Formula & Symmetry & Case & Method & Remark & Result \\
\hline
non-crystalline Sc$_2$O$_3$ & - & reaction Sc-O + HF → Sc-F + H-O of one molecule with one Sc-O bond, at one 2.45 Å bond picked as typical, with the attacked Sc bonded to 7 O, and the leaving O to 5 Sc at angles of 89°, 89°, 92° and 155° to the bond & r²SCAN+rVV10 & this method missed its lab check on reaction energies; a learned potential made the glass; other bonds change too; the search is unsure in glasses with a metal; the molecule falls apart with no barrier; the attacked bond doesn't fully break & ΔG of reaction at 25 °C, 1 bar per gas 0.45 eV; ΔG of reaction at 400 °C, 1 bar per gas 1.03 eV; ΔG of reaction at 900 °C, 1 bar per gas 1.79 eV \\
bare TiN(100) surface & - & Zr atom (in Cl3Zr; bonded to 3 Cl, and to N of the surface) of the adsorbed product of the step ZrCl4 → ZrCl3* + Cl*, coverage 0.86 per nm² & PBEsol ΔSCF on r²SCAN+rVV10 geometries & not checked against measurements; the product may have lower forms; less sure for a transition metal in a compound & XPS chemical shift of Zr 3d5/2 vs. Zr bonded to 4 Cl in ZrCl$_4$(g) (adsorbate-free surface work function added) -5.86 eV \\
a-InGaZnO (In:Ga:Zn = 2:1:2) & - & O atom (bonded to 4 In; to 3 In without the defect; 3.16 Å from the defect) at an O vacancy with one H 2.9 Å away (charge -1; as H on metal; the missing O was bonded to 2 Ga and 1 Zn; the metals nearest to the vacant site are In at 2.1 Å, In at 2.1 Å, Zn at 2.2 Å, Zn at 3.3 Å and Ga at 3.4 Å) & LAK on r²SCAN geometries & such values missed their lab check; a learned potential made the glass; it may ionize in a larger cell; metals trap two of the electrons, and in HSE06 such forms are almost never as stable as charge +1; includes a lasting rearrangement of the glass & oxygen-17 quadrupolar coupling C_Q 2.80 MHz \\
rutile SnO2 & P42/mnm & N on O's site & DD-RSH-CAM & this charge state isn't settled & shortest N–O bond length, q = +5 1.19 Å; N off-site displacement, q = +5 1.21 Å \\
fluorinated wurtzite ZnO(10-10) with 11.9 F per nm² & - & O atom (bonded to H and C, and to Zn of the surface; donating an H bond to F) of intact adsorbed iPrOH, coverage 0.75 per nm² & r²SCAN+rVV10 & the surface is metastable, as it has a lower form; a bond of the surface opens & bond distance R(O–H) 0.98 Å; bond distance R(O–C) 1.47 Å; O(adsorbate)-Zn(surface) bond distance 1.98 Å; hydrogen-bond distance from the donated H to the F acceptor 1.71 Å; height along the surface normal, measured from the adsorbate-free slab's topmost heavy atom 1.1 Å \\
a-InZnO (In:Zn = 5:1) & - & In atom (bonded to 5 O at 2.07 to 2.20 Å), defect-free, quenched sample 5 & r²SCAN with semicore states & such values missed their lab check, which had only other elements; a learned potential made the glass & ¹¹⁵In NQCC (C_Q) 137 MHz \\
bare Cu$_2$O(111) surface & - & surface O atom (bonded to 3 Cu, and to Si of the adsorbate; 0.2 Å above the adsorbate-free surface's top heavy atom) beside reacted Si2Cl6 (split into Cl4Si2 (on Cu and O) and 2 × Cl (on Cu)), coverage 0.81 per nm² & r²SCAN+rVV10 & another termination may be more stable; the surface is metastable, as it has a lower form; other products may be lower & distance from O to its nearest bonded Cu neighbour 1.87 Å; d$_{max}$(O–Cu) 2.31 Å; interatomic distance of the O-Si bond (substrate to adsorbate) 1.64 Å \\
a-InGaZnO (In:Ga:Zn = 5:1:3) & - & Zn atom (bonded to 4 O at 1.90 to 2.00 Å), defect-free, quenched sample 6 & LAK on r²SCAN geometries & such values missed their lab check; a learned potential made the glass & nuclear quadrupole coupling constant C_Q of ⁶⁷Zn -19.5 MHz \\
amorphous Ta2O5 with 4.7 OH per nm² & - & C atom (in C8H19N2Ta; bonded to N and 3 C) of the adsorbed product of the step O-H* + O-Ta(NtBu)(NEt2)2* → (O)2Ta(NtBu)(NEt2)* + HNEt2 (earlier: Ta(NtBu)(NEt2)3 binds at O-H and loses NEt2 as HNEt2), coverage 0.79 per nm² & r²SCAN on r²SCAN+rVV10 geometries & one small patch, and a learned potential made the glass; the surface is metastable, as it has a lower form; the product may have lower forms & Bader charge on C in the ground state 0.50 e; Bader charge of C with the core hole (hole charge included) -0.64 e; number of electrons gained by the adsorbate on core-hole formation from Bader analysis, which overestimates the charge transfer 0.15 \\
rhodium silicide & Pnma & V_Rh–S complex, S next to 4 Si and 1 Rh & r2SCAN meta-GGA & not checked against measurements & binding energy of interstitial sulfur to the vacancy excluding ZPE (positive for attraction) 3.36 eV; E$_{bind}$(S_i–vacancy) incl. ZPE (attraction positive) 3.39 eV \\
bare tetragonal SrTiO3(001), SrO-ended & - & ordered monolayer of the sulfonic acid C6H6O3S (R-SO3H → RSO3* + H*, R = phenyl, H* on a surface anion), 4.95 molecules per nm², 3 per cell & rev-vdW-DF2 & this kind of calculation missed its lab check; such changes were mostly too negative; includes a rearrangement of the surface & work function shift ΔΦ on coating (vacuum-level step, excluding band bending) 1.26 eV \\
6-layer WSe$_2$ stack with AbA CaC AbA BcB CaC AbA stacking & - & sites lettered from the bottom, anions in capitals & rev-vdW-DF2 & not checked against measurements; sensitive to the choice of valence shells & vdW gap d$_{vdW}$ between layers 1 and 2 from the bottom (atomic plane to atomic plane) 3.184 Å; vdW gap d$_{vdW}$ between layers 2 and 3 from the bottom (atomic plane to atomic plane) 3.184 Å; vdW gap d$_{vdW}$ between layers 3 and 4 from the bottom (atomic plane to atomic plane) 3.185 Å; vdW gap d$_{vdW}$ between layers 4 and 5 from the bottom (atomic plane to atomic plane) 3.184 Å; vdW gap d$_{vdW}$ between layers 5 and 6 from the bottom (atomic plane to atomic plane) 3.184 Å \\
an O vacancy near the interface of amorphous Y2O3 on amorphous SiO2 & - & 0.7 Å into the amorphous Y2O3 from interface 1, at a site bonded to 1 Si + 3 Y & r2SCAN meta-GGA & one site in one model; a nearby site is lower; a lower state of another sort isn't counted; the same calculation in HSE06 missed its lab check & Fermi level above the amorphous Y$_2$O$_3$ VBM at which charge states +1 and 0 have equal formation energy 1.75 eV \\
reaction Pt(CH3)2(CO)2* → Pt(CH2)(CH3)(CO)2* + H* on Si-terminated PtSi(011) (axes b < a < c) precovered with 3.8 CH3 per nm² & - & 1.58 nm² cell & harmonic transition-state theory on rev-vdW-DF2 & this method missed its lab check on clean surfaces' barriers; may be too fast, as any rise to the separated fragments isn't counted & log10 of the forward rate coefficient in s⁻¹ at 200 °C -0.1; log10 of the forward rate coefficient in s⁻¹ at 300 °C 2.1; log10 of the forward rate coefficient in s⁻¹ at 400 °C 3.7; log10 of the reactive uptake coefficient at 300 °C, excluding site blocking by the layer -5.6 \\
a-InGaZnO (In:Ga:Zn = 1:3:6) & - & Ga atom (bonded to 4 O; 3.06 Å from the defect) at an O vacancy holding two H (charge +2; as one H on metal and a hydroxyl; the missing O was bonded to 1 Ga and 3 Zn; nearest metals Ga at 1.6 Å, Zn at 2.1 Å, Zn at 2.1 Å, Zn at 2.6 Å and In at 3.4 Å) & r2SCAN meta-GGA & such values missed their lab check; a learned potential made the glass & C_Q(⁷¹Ga) -18.6 MHz; EFG asymmetry parameter η 0.33 \\
4H-silicon carbide & - & defect pair of a phosphorus-on-silicon substitution and a sulfur-on-carbon substitution, 4H polytype, charge +1, on the Si site with 4 C at 1.88 to 1.89 Å and the C site with 4 Si at 1.88 to 1.90 Å, atom: C with 1 P at 1.81 Å and 3 Si at 1.89 to 1.91 Å, 1.8 Å from the defect & PBEsol ΔSCF on r²SCAN geometries & such values missed their lab check & C 1s binding energy shift with respect to the corresponding site in the pristine bulk 0.82 eV; C 1s core-level shift with respect to the site-averaged pristine bulk value 0.79 eV \\
RuCp2 adsorbed on AlN(10-10), with one NH2 on each top Al and one H on each top N & - & coverage 1.08 per nm², intact & r²SCAN+rVV10 & - & d$_{min}$(Ru_ads···H_surf), nonbonded 3.22 Å \\
a-InZnO (In:Zn = 2:1) & - & In atom (bonded to 6 O; 2.75 Å from the defect) at interstitial H (charge +1; as a hydroxyl; nearest metals Zn at 2.4 Å, Zn at 2.5 Å, Zn at 2.5 Å, In at 2.8 Å and Zn at 2.9 Å) & r2SCAN meta-GGA & not checked against measurements; a learned potential made the glass; without the cell's charged background, about 0.2 eV higher per unit of positive charge; with the core hole its sign may differ & initial-state In 1s binding energy relative to the average for indium in the defect-free film -0.16 eV; In 1s binding energy shift in the initial-state approximation, relative to the same atom without the defect 0.35 eV \\
amorphous InGaZnO$_4$ with a surface OH density of 6.9 nm⁻² & - & surface O atom (bonded to H, Ga and In, and to Ga of the adsorbate; donating an H bond to O; 2.0 Å below the adsorbate-free surface's top heavy atom) beside the adsorbed product of the step O-H* + O-GaMe2* → (O)2GaMe* + CH4 (earlier: GaMe3 binds at O-H and loses Me as CH4), coverage 0.86 per nm² & PBEsol ΔSCF on r²SCAN+rVV10 geometries & its lab check passed, but had no case like this; one small patch, and a learned potential made the glass; the surface is metastable, as it has a lower form; the product may have lower forms & binding energy E$_b$ of the oxygen 1s level with respect to the vacuum level of the surface without adsorbates (calibrated to one measured line) 536.14 eV; O 1s CLS relative to the substrate component 1.50 eV \\
aqueous cleavage of the Ge-F bond of Ge(OH)3-F by F⁻ & - & 3 further explicit waters, etchant at 1 mol/L, associative path & ωB97M-V/SMD//B3LYP-D4 & this method missed its lab check & ΔG(separated reactants → reactant complex) at 25 °C 9.2 kJ/mol; G$_{rel}$ of the 1st TS (forming Ge–F bond, 25 °C, zero at separated reactants) 20.9 kJ/mol; free energy of the adduct intermediate relative to the isolated reactants at 25 °C -19.4 kJ/mol; ΔG of TS2 vs. separated reactants (Ge–F cleavage, 25 °C) 17.6 kJ/mol; product-complex free energy at 25 °C, referenced to the free reactants 10.2 kJ/mol \\
NiSi(010) surface step CH$_2$C(CH$_2$)NH$_2$(ad) → CH$_2$C(CH$_2$)NH(ad) + H(ad) (Ni/Si-terminated, cell edges b < a < c) & - & - & RPBE//rev-vdW-DF2 & not checked against measurements & energy of reaction with all species adsorbed separately -0.17 eV \\
HfZrO4 & Pc & N on O's site next to Sr on Hf's site, polar orthorhombic phase, Hf and Zr in alternate (001) planes, charge 0, spin 1/2, on the O site with 2 Hf and 1 Zr at a mean 2.11 Å, about C1 symmetry, nucleus: O with 2 Zr at 2.06 to 2.18 Å and 1 Hf at 2.13 Å, 2.68 Å from the atom with the most spin & HSE06 hybrid DFT & - & isotropic part of the ¹⁷O hyperfine tensor -10.8 MHz; anisotropic part b of the ¹⁷O hyperfine interaction (A∥ = a$_{iso}$ + 2b) -4.81 MHz; e²qQ/h for ¹⁷O 2.32 MHz; EFG asymmetry parameter η 0.33; ∫(ρ↑ − ρ↓) dV over the atom's Voronoi cell 0.027 electrons; integrated s spin density inside the atomic PAW sphere 0.001 electrons \\
amorphous In-Ga-Zn oxide (In:Ga:Zn = 1:3:2) & - & Zn atom (bonded to 5 O; to 4 O without the defect; 3.69 Å from the defect) at an O vacancy (charge 0; the missing O was bonded to 1 In, 2 Ga and 1 Zn; nearest metals In at 1.6 Å, Ga at 2.0 Å, Zn at 2.1 Å, Ga at 2.2 Å and Zn at 3.6 Å) & HSE06 on r²SCAN geometries & such values missed their lab check; a learned potential made the glass & nuclear quadrupole coupling constant C_Q of ⁶⁷Zn -14.7 MHz \\
amorphous SiO$_2$ surface with 4.1 OH groups per nm² & - & band of the Si-O stretch of O bonded to Hf and Si (mixed with the symmetric Hf-O stretch of O bonded to Hf and Si; the higher in wavenumber of 2 such; one mode per cell) at the reacting site after the step O-H* + O-HfI3* → (O)2HfI2* + HI (earlier: HfI4 binds at O-H and loses I as HI), 1.5 nm² cell & r²SCAN+rVV10 & one small patch, and a learned potential made the glass; the product may have lower forms & average length of the stretching bonds 1.619 Å; Cartesian interatomic force constant along the bond 23.7 eV/Å²; contrib. of named motion to band 51 % \\